Calculated properties

β-gallium oxide, Zn_Ga–N_O, charge 0, on the O site with 3 Ga at 1.84 to 1.94 Å and the Ga site with 4 O at 1.84 to 1.87 Å, atom: N with 1 O at 1.57 Å, 2 Ga at 1.93 to 2.00 Å and 1 Zn at 2.00 Å, part of the defect | PBEsol ΔSCF on r²SCAN geometries (remark: such values missed their lab check) | N 1s binding energy minus that of nitrogen substituting for oxygen in charge state -1: 3.04 eV
OH-terminated m-ZrO2(-111) (4.5 bridging OH nm⁻²), N atom (bonded to 2 C and Si, and to Zr of the surface; one of 2 alike) of intact adsorbed SiH(NMe2)3, areal coverage of 0.75 per square nanometer | PBEsol ΔSCF on r²SCAN+rVV10 geometries (remark: not checked against measurements; a bond of the surface opens) | shift in nitrogen 1s binding energy from that of nitrogen bonded to 2 C and Si in tris(dimethylamino)silane vapour: 0.10 eV
pristine p(2×2)-reconstructed Ge(100) with buckled dimers, N atom (bonded to H, N and C) of intact adsorbed benzotriazole, areal coverage of 0.78 per square nanometer | PBEsol ΔSCF on r²SCAN+rVV10 geometries (remark: not checked against measurements; less sure, as electrons probably drifted into a level that the hole pulls down) | core-level N 1s binding-energy shift (relative to N bonded to H, C and N in gaseous benzotriazole): -0.62 eV
bare W(110), N atom (bonded to 2 C and Sn; one of 2 alike) of intact adsorbed Sn(NMe2)4, coverage 0.88 per nm² | RPBE ΔSCF on r²SCAN+rVV10 geometries (remark: not checked against measurements; at best metastable, as a reacted form is lower) | Fermi-referenced nitrogen 1s binding energy plus the adsorbate-free surface's work function, minus the 1s binding energy of nitrogen bonded to 2 C and Sn in gaseous Sn(NMe2)4: -1.06 eV
Si0.5Ge0.5(100) surface with OH bound to the Si atom and H to the Ge atom of each dimer, on alternating sides of the row, N atom (in C6H18N3Ti; bonded to 2 C and Ti; one of 3 alike) of the adsorbed product of the step O-H* + Ti(NMe2)4 → O-Ti(NMe2)3* + HNMe2, areal coverage of 0.82 per square nanometer | PBEsol ΔSCF on r²SCAN+rVV10 geometries (remark: not checked against measurements; one random arrangement of the alloy; the product may have lower forms) | shift in nitrogen 1s binding energy from that of nitrogen bonded to 2 C and Ti in gaseous tetrakis(dimethylamino)titanium: -0.50 eV
(OH + H)/Si(100)-(2×1) (one pair per dimer, all OH on one side of the row), N atom (in C11H24N3Zr; bonded to H, 2 C and Zr) of reacted ZrCp(NMe2)3 (turned into C11H24N3Zr (with H from the slab, on O)), areal coverage of 0.85 per square nanometer | HSE06 ΔSCF on r²SCAN+rVV10 geometries (remark: not checked against measurements; the surface is metastable, as it has a lower form; other products may be lower) | N 1s chemical shift relative to N bonded to 2 C and Zr in gaseous cyclopentadienyltris(dimethylamido)zirconium, averaged over 3 such atoms: 1.98 eV
GaN(0001)–Al2O3 interface structure, N atom (bonded to 3 Ga at 1.87 to 1.90 Å; 2.0 Å from the defect's centre; 4.1 Å into the GaN from the interface at the Ga face (0001) of GaN) at a Ga vacancy (charge +3; 3.4 Å into the GaN from the interface at the Ga face (0001) of GaN) in a stack | PBEsol ΔSCF on HSE06 geometries (remark: atoms' shifts narrowly missed their lab check; one small model of the interface; the glass has partly ordered; includes a wider rearrangement of the stack; atoms move off their sites) | N 1s binding energy minus its average over interior sites of the GaN without the defect: -0.61 eV | initial-state N 1s CLS vs. the mean line of the defect-free GaN interior: -0.16 eV | N 1s CLS, final-state term (zero at the mean line inside defect-free GaN): -0.45 eV
Si3N4/Al0.25Ga0.75N (polar faces), N atom (bonded to 4 Si at 1.69 to 1.85 Å; 4.3 Å from the defect's centre; 3.4 Å into the amorphous Si3N4 from the interface at the N face (000-1) of Al0.25Ga0.75N) at an N vacancy (charge +3; 0.8 Å into the Al0.25Ga0.75N from the interface at the N face (000-1) of Al0.25Ga0.75N) in a stack | r²SCAN ΔSCF on HSE06 geometries (remark: atoms' shifts narrowly missed their lab check; one small model of the interface; includes this model's interface dipole) | N 1s binding energy minus its average over interior sites of the Al0.25Ga0.75N without the defect: 1.84 eV
wurtzite gallium nitride (space group P63mc), Ga_i–In_Ga, charge +1, atom: N with 3 Ga at 1.92 to 1.94 Å and 1 In at 2.11 Å, 2.1 Å from the defect | r²SCAN ΔSCF (remark: such values missed their lab check) | N 1s core-level binding energy shift from the defect-free crystal: 0.20 eV | initial-state component of the nitrogen 1s XPS chemical shift, referenced to the defect-free host: 0.29 eV | core-hole screening component of the nitrogen 1s XPS chemical shift vs. the defect-free crystal: -0.09 eV
Al0.25Ga0.75N(0001)–Al2O3 interface structure, N atom (bonded to 1 H at 1.01 Å, 1 Al at 1.90 Å and 2 Ga at 1.97 Å; bonded to the added H; 6.4 Å into the Al0.25Ga0.75N from the interface at the N face (000-1) of Al0.25Ga0.75N) at interstitial H (charge +1; 5.4 Å into the Al0.25Ga0.75N from the interface at the N face (000-1) of Al0.25Ga0.75N) in a stack | HSE06 ΔSCF (remark: atoms' shifts narrowly missed their lab check; one small model of the interface; the glass has partly ordered) | N 1s binding energy shift with respect to the same atom without the defect: 1.38 eV
bare (100)-oriented copper surface, N atom (bonded to 2 H and C, and to Cu of the surface) of intact adsorbed aniline, areal coverage of 0.99 per square nanometer | PBEsol ΔSCF on r²SCAN+rVV10 geometries (remark: not checked against measurements) | core-level N 1s binding-energy shift (relative to N bonded to 2 H and C in gaseous aniline, after adding the adsorbate-free surface's work function): -0.13 eV
α-cristobalite SiO2(101) surface with 4.9 single silanol groups per nm², N atom (bonded to 2 C and Al; accepting an H bond from O; one of 3 alike) of intact adsorbed Al(NEt2)3, areal coverage of 0.61 per square nanometer | PBEsol ΔSCF on r²SCAN+rVV10 geometries (remark: not checked against measurements; at best metastable, as a reacted form is lower) | core-level N 1s binding-energy shift (relative to N bonded to 2 C and Al in gaseous Al(NEt2)3): 0.04 eV
SiO2/GaN (polar faces), N atom (bonded to 3 Ga at 1.87 to 1.94 Å and 1 Ge at 2.03 Å; bonded to the added Ge; 1.6 Å into the GaN from the interface at the Ga face (0001) of GaN) at a Ga dangling bond (backed by three N) with Ge in place of the Ga (charge 0; 0.4 Å into the GaN from the interface at the Ga face (0001) of GaN) in a stack | HSE06 ΔSCF (remark: atoms' shifts narrowly missed their lab check; one small model of the interface) | N 1s binding energy minus its average over interior sites of the GaN without the defect: -0.60 eV
HfSiO4 (space group I41/amd), N on O's site next to Ti on Hf's site, charge -1, atom: N with 1 Si at 1.68 Å, 1 Ti at 1.83 Å and 1 Hf at 2.25 Å, part of the defect | PBEsol ΔSCF on r²SCAN geometries (remark: such values missed their lab check) | N 1s binding energy minus that of nitrogen substituting for oxygen in charge state -1: 0.69 eV
fluorinated wurtzite ZnO(10-10) with 11.9 F per nm², N atom (bonded to 2 C and Si) of intact adsorbed SiMe2(NMe2)2, areal coverage of 0.75 per square nanometer | PBEsol ΔSCF on r²SCAN+rVV10 geometries (remark: not checked against measurements; the surface is metastable, as it has a lower form; a bond of the surface opens) | N 1s binding energy shift relative to N bonded to 2 C and one Si in gas-phase SiMe2(NMe2)2: 1.40 eV
bare Pnma-NiSi(010) (shortest cell edge along b), N atom (in C8H24N4Ta; bonded to 2 C and Ta, and to Ni of the surface) of reacted Ta(NMe2)5 (split into C8H24N4Ta (on Ni and Si) and C2H6N (on Ni and Si)), areal coverage of 0.44 per square nanometer | r²SCAN ΔSCF on r²SCAN+rVV10 geometries (remark: not checked against measurements; the thin slab distorts; the surface is metastable, as it has a lower form; other products may be lower) | core-level N 1s binding-energy shift (relative to N bonded to 2 C and Ta in gaseous Ta(NMe2)5, a mean over 5 such atoms, after adding the adsorbate-free surface's work function): 1.10 eV | initial-state part of the N 1s shift (relative to N bonded to 2 C and Ta in gaseous Ta(NMe2)5, a mean over 5 such atoms, after adding the adsorbate-free surface's work function): 3.13 eV | final-state (screening) part of the N 1s shift (relative to N bonded to 2 C and Ta in gaseous Ta(NMe2)5, a mean over 5 such atoms, after adding the adsorbate-free surface's work function): -2.03 eV
bare (110)-oriented molybdenum surface, N atom (bonded to 2 C and Zr) of intact adsorbed Zr(NEtMe)4, areal coverage of 0.65 per square nanometer | r²SCAN ΔSCF on r²SCAN+rVV10 geometries (remark: not checked against measurements; the hole is probably overscreened in this small cell; a charge-transfer final state, so the main line may lie higher) | core-level N 1s binding-energy shift (relative to N bonded to 2 C and Zr in gaseous Zr(NEtMe)4, after adding the adsorbate-free surface's work function): 0.02 eV | final-state (screening) part of the N 1s shift (relative to N bonded to 2 C and Zr in gaseous Zr(NEtMe)4, after adding the adsorbate-free surface's work function): -1.61 eV
SiO2/Al0.25Ga0.75N (polar faces), N atom (bonded to 1 Si at 1.78 Å, 1 Al at 1.99 Å and 2 Ga at 2.01 to 2.02 Å; bonded to the added Si; 1.3 Å into the Al0.25Ga0.75N from the interface at the metal face (0001) of Al0.25Ga0.75N) at a Ga dangling bond (backed by three N) with Si in place of the Ga (charge +1; spin moment 1 μB; 0.8 Å into the Al0.25Ga0.75N from the interface at the metal face (0001) of Al0.25Ga0.75N) in a stack | HSE06 ΔSCF (remark: atoms' shifts narrowly missed their lab check; one small model of the interface; the mean of any spin-split line) | N 1s binding energy shift with respect to the same atom without the defect: 1.16 eV
h-BN (space group P63/mmc), Al on B's site next to B on N's site, at the measured lattice, charge +2, atom: N with 4 B at 1.54 to 1.63 Å, 1.6 Å from the defect | r²SCAN ΔSCF (remark: such values missed their lab check) | N 1s core-level binding energy shift from the defect-free crystal: 3.09 eV | initial-state component of the nitrogen 1s XPS chemical shift, referenced to the defect-free host: 3.31 eV | core-hole screening component of the nitrogen 1s XPS chemical shift vs. the defect-free crystal: -0.22 eV
(0001)-oriented β-Si3N4 with surface concentrations of 6.0 × 10¹⁴ NH2/cm² and 6.0 × 10¹⁴ NH/cm², N atom (in C6H18N3Zr; bonded to 2 H and Zr; accepting an H bond from N) of the adsorbed product of the step N-Zr(NEtMe)3* + NH3 → N-Zr(NH2)(NEtMe)2* + HNEtMe (earlier: Zr(NEtMe)4 binds at N-H and loses NEtMe as HNEtMe), areal coverage of 0.67 per square nanometer | HSE06 ΔSCF on r²SCAN+rVV10 geometries (remark: not checked against measurements; the product may have lower forms) | nitrogen 1s core-electron binding energy shift (ΔCEBE) from N bonded to 3 H in gaseous NH3: -4.40 eV
monoclinic HfO2(-111) fluorinated to 18.3 F atoms/nm², N atom (bonded to 2 C and Ta; N-C 1.45 to 1.46 Å, N-Ta 1.94 Å; one of 2 alike) of intact adsorbed Ta(NMe2)5, areal coverage of 0.76 per square nanometer | HSE06 ΔSCF on r²SCAN+rVV10 geometries (remark: not checked against measurements; the surface is metastable, as it has a lower form; a bond of the surface opens) | N 1s BE shift, ref. N bonded to 2 C and Ta in gaseous Ta(NMe2)5, averaged over 5 such atoms: 3.66 eV
fully strained Al0.25Ga0.75N on (0001) GaN, N atom (bonded to 3 Ga at 1.91 to 1.95 Å and 1 Al at 1.92 Å; 2.3 Å from the defect's centre; 6.1 Å into the Al0.25Ga0.75N from the interface at the Ga face (0001) of GaN) at interstitial H (charge -1; 4.8 Å into the Al0.25Ga0.75N from the interface at the Ga face (0001) of GaN) in a stack | PBEsol ΔSCF on HSE06 geometries (remark: atoms' shifts narrowly missed their lab check; one small model of the interface; the alloy is an ordered stand-in) | N 1s binding energy shift with respect to the same atom without the defect: -0.50 eV | contribution of initial-state effects to the nitrogen 1s XPS shift compared with the same atom without the defect: -0.46 eV | final-state contribution to the N 1s core-level shift relative to the same atom without the defect: -0.04 eV
non-crystalline Al2O3 carrying 7.2 OH per nm² of surface, N atom (in a molecule with no bond to the surface; bonded to 2 C and Si; accepting an H bond from O) of intact adsorbed SiH3(NiPr2), areal coverage of 0.90 per square nanometer | r²SCAN ΔSCF on r²SCAN+rVV10 geometries (remark: not checked against measurements; one small patch, and a learned potential made the glass; the surface is metastable, as it has a lower form) | ΔEB(N 1s) relative to gaseous SiH3(NiPr2) (reference N bound to 2 C and Si): 0.02 eV | initial-state term of the N 1s core-level shift versus N with 2 C and Si neighbours in SiH3(NiPr2) vapour: 0.92 eV | N 1s core-level shift, final-state (screening) term, referenced to N bound to 2 C and Si in gaseous SiH3(NiPr2): -0.90 eV
nitrided 4H-SiC(11-20)/SiO2 stack, N atom (bonded to 1 C at 1.56 Å and 2 Si at 1.77 to 1.80 Å; bonded to the added C; 1.1 Å into the 4H-SiC from the interface) at C on Si's site (charge 0; 2.3 Å into the 4H-SiC from the interface) in a stack | HSE06 ΔSCF (remark: atoms' shifts narrowly missed their lab check; one small model of the interface) | N 1s binding energy shift with respect to the same atom without the defect: 0.38 eV